Calculated properties

Q: What does r²SCAN give for the (V$_\text{P}$ + N$_\text{P}$) complex in InP (indium(III) phosphide) (charge -1, C1 symmetry, local vibrational mode: the 3rd highest of 3)?
A: The ν$_{harm}$(¹⁵N) − ν$_{harm}$(¹⁴N) for isotopic substitution of the defect N is -12.0 1/cm.

Task: estimate the r²SCAN+rVV10 result for a shorted capacitor of tetragonal (P42/nmc) HfO2 (100) between RuAl(110) electrodes (8 cation planes thick, clamped to the polar phase's lattice, pseudocubic indices, fourfold axis in the plane along the polar phase's long axis, CsCl-type RuAl strained to fit the film, abrupt single-domain model) (remark: not checked against measurements; the film's middle turned polar).
Answer: out-of-plane electric field strength in the film 1.0 MV/cm

Task: estimate the HSE06 result for an O vacancy holding one H (charge 0; as H on metal; the missing O was bonded to 2 In and 2 Zn; nearest metals In at 1.6 Å, In at 2.1 Å, Zn at 2.3 Å, Zn at 3.1 Å and Zn at 3.5 Å) in amorphous indium gallium zinc oxide with an atomic ratio of In:Ga:Zn = 5:1:6 (remark: not checked against measurements; a learned potential made the glass; it may ionize in a larger cell).
Answer: excess energy over the mean of the next higher and next lower charge states (positive means never the ground state) 1.21 eV

Q: What does optB88-vdW//rev-vdW-DF2 give for the reaction AlH3(N(CH3)3)* → AlH2(N(CH3)3)* + H* on Al/Ni-terminated NiAl(110) precovered with 1.2 iPr-dad per nm² (1.64 nm² cell, iPr-dad: 1,4-diisopropyl-1,4-diazabutadiene) (remark: the same calculation in rev-vdW-DF2 missed its lab check on clean surfaces' barriers; the clean surface's cell may differ in width)?
A: The change in transition-state energy from the clean surface, with both energies relative to the gas is 0.08 eV.